DFT results

At the DFT-r2SCAN level, an O atom (bonded to 3 Ga and 1 Zn; 3.43 Å from the defect) at an O vacancy holding two H (charge +2; as one H on metal and a hydroxyl; the missing O was bonded to 2 Ga and 1 Zn; nearest metals Ga at 1.8 Å, Ga at 1.9 Å, Zn at 3.2 Å, Ga at 3.4 Å and Ga at 3.5 Å) in amorphous Ga-Zn oxide (Ga:Zn = 2:1) (remark: such values missed their lab check; a learned potential made the glass) shows a quadrupole coupling C_Q of ¹⁷O of 2.88 MHz and a field-gradient asymmetry η of 0.84.

According to DFT-r2SCAN, an O atom (bonded to 2 In and 1 Zn at 1.98 to 2.27 Å) in amorphous indium-zinc oxide (2:1 In:Zn) (defect-free, quenched sample 3) (remark: such values missed their lab check; a learned potential made the glass) has a quadrupole coupling C_Q of ¹⁷O of 1.89 MHz and a field-gradient asymmetry η of 0.86.

At the DFT-r2SCAN level, an O atom (bonded to 1 Ga and 2 Zn; 2.62 Å from the defect) at an O vacancy with one H 4.2 Å away (charge -1; as H on metal; the missing O was bonded to 1 Ga and 3 Zn; the metals nearest to the vacant site are Zn at 1.4 Å, Zn at 1.4 Å, Zn at 1.6 Å, Zn at 3.4 Å and Zn at 3.4 Å) in amorphous In-Ga-Zn oxide (In:Ga:Zn = 1:3:6) (remark: such values missed their lab check; a learned potential made the glass; metals trap two of the electrons, and in HSE06 such forms are almost never as stable as charge +1) shows a quadrupole coupling C_Q of ¹⁷O of 4.83 MHz and a field-gradient asymmetry η of 0.59.

At the HSE06 on r2SCAN geometries level, an O atom (bonded to 1 In, 1 Ga and 2 Zn at 1.88 to 2.29 Å) in In-Ga-Zn oxide (amorphous, 5:1:6 metal atomic ratio) (defect-free, quenched sample 6) (remark: such values missed their lab check; a learned potential made the glass; the sign means little, as η is near 1) shows a quadrupole coupling C_Q of ¹⁷O of -2.19 MHz.

According to DFT-r2SCAN, an O atom (bonded to 3 Ga at 1.80 to 1.94 Å) in amorphous Ga2O3 (defect-free, quenched sample 7) (remark: such values missed their lab check; a learned potential made the glass; the sign means little, as η is near 1) has a quadrupole coupling C_Q of ¹⁷O of -5.11 MHz and a field-gradient asymmetry η of 0.97.

At the LAK on r2SCAN geometries level, an O atom (bonded to 1 Ga and 2 Zn; 3.12 Å from the defect) at an O vacancy (charge +2; the missing O was bonded to 4 Zn; nearest metals Zn at 2.3 Å, Zn at 2.4 Å, Zn at 2.4 Å, Zn at 3.3 Å and Zn at 3.4 Å) in amorphous InGaZnO4 (remark: such values missed their lab check; a learned potential made the glass) shows a quadrupole coupling C_Q of ¹⁷O of 4.37 MHz.

According to HSE06 on r2SCAN geometries, an O atom (bonded to 1 In, 2 Ga and 1 Zn; to 1 In, 1 Ga and 2 Zn without the defect; 2.05 Å from the defect) at an O vacancy (charge +2; the missing O was bonded to 2 In, 1 Ga and 1 Zn; nearest metals Ga at 2.1 Å, Zn at 2.4 Å, In at 2.4 Å, In at 2.7 Å and Ga at 3.0 Å) in In-Ga-Zn oxide (amorphous, 2:1:2 metal atomic ratio) (remark: such values missed their lab check; a learned potential made the glass; includes a lasting rearrangement of the glass; the sign means little, as η is near 1) has a quadrupole coupling C_Q of ¹⁷O of -2.72 MHz.

According to LAK on r2SCAN geometries, an O atom (bonded to 1 In, 1 Ga and 1 Zn; 3.84 Å from the defect) at an O vacancy holding two H (charge +2; as one H on metal and a hydroxyl; the missing O was bonded to 2 In and 2 Zn; nearest metals In at 2.1 Å, In at 2.2 Å, Zn at 2.6 Å, Zn at 3.1 Å and Zn at 3.2 Å) in In-Ga-Zn oxide (amorphous, 2:1:3 metal atomic ratio) (remark: such values missed their lab check; a learned potential made the glass) has a quadrupole coupling C_Q of ¹⁷O of 4.52 MHz.